Computed values

Cl3CuNa2 [No. 164] | GGA-PBEsol | density 3.070 g/cm³ | mean distance to the nearest neighbour 2.657 Å | lattice constant a 3.814 Å | lattice constant c 9.271 Å | mean distance from the Cu site to its 6 nearest neighbours 2.554 Å
ordered Sn1.5Ge0.5C [No. 156] | r²SCAN | density 6.314 g/cm³ | mean distance to the nearest neighbour 2.266 Å | lattice constant a 3.793 Å | lattice constant c 9.558 Å | mean distance from the Sn site to its first shell of neighbours 2.265 Å
MgO2Sn [No. 74], chemically ordered, Imm2 | r²SCAN | density 4.281 g/cm³ | mean distance to the nearest neighbour 2.043 Å
Ba2BiO6Ta [No. 148], +2.4% equibiaxial strain in (10-10) | GGA-PBEsol (remark: doubtful: the cells may differ in a second way, such as a distortion that only some of them made, so their differences needn't come from the stated change) | density 7.918 g/cm³ | mean distance to the nearest neighbour 2.182 Å | strain normal to the (10-10) plane -2.941 %
TaO2 [P63/mmc] | PBE+D3(BJ) | density 9.452 g/cm³ | mean distance to the nearest neighbour 2.079 Å | lattice constant a 2.964 Å | lattice constant c 9.835 Å | mean distance from the O site to its 3 nearest neighbours 2.079 Å; vs experiment: TaO2 (phase not stated): density 10 g/cm³ (tetragonal)
ordered AlSb0.8As0.2 [No. 82] | GGA-PBEsol | density 4.165 g/cm³ | mean distance to the nearest neighbour 2.568 Å | lattice constant a 9.576 Å | lattice constant c 6.059 Å | mean distance from the Sb site to its 4 nearest neighbours 2.661 Å
TlSe-type InKS2 | r²SCAN | density 3.532 g/cm³ | mean distance to the nearest neighbour 2.714 Å | lattice constant a 7.813 Å | lattice constant c 6.718 Å | mean distance from the K site to its 10 nearest neighbours 3.359 Å; vs experiment: a = 7.769, c = 6.672 Å (TlSe type, normal conditions)
TaTe2 [No. 194] | PBE+D3(BJ) | density 9.438 g/cm³ | mean distance to the nearest neighbour 2.785 Å | lattice constant a 3.616 Å | lattice constant c 13.55 Å | mean distance from the Te site to its 3 nearest neighbours 2.785 Å; vs experiment: TaTe2 (monoclinic, C2/m): density 9.4 g/cm³ (298 K)
In2NiAg2Cu7 [Pmm2] | DFT-LDA | density 9.967 g/cm³ | mean distance to the nearest neighbour 2.570 Å | lattice constant a 3.684 Å | lattice constant b 3.828 Å | lattice constant c 11.21 Å | mean distance from the In site to its 12 nearest neighbours 2.669 Å
O2PbSeSn [No. 123] | GGA-PBEsol | density 8.037 g/cm³ | mean distance to the nearest neighbour 2.351 Å | lattice constant a 4.125 Å | lattice constant c 5.305 Å | mean distance from the Sn site to its 4 nearest neighbours 2.063 Å
InBNSb [R3m] | GGA-PBEsol | density 6.332 g/cm³ | mean distance to the nearest neighbour 1.888 Å | lattice constant a 3.622 Å | lattice constant c 18.10 Å | mean distance from the In site to its 3 nearest neighbours 2.226 Å
BrI2Rb3 [No. 164] | GGA-PBE | density 3.315 g/cm³ | mean distance to the nearest neighbour 3.641 Å | lattice constant a 5.178 Å | lattice constant c 12.73 Å | mean distance from the Rb site to its 6 nearest neighbours 3.667 Å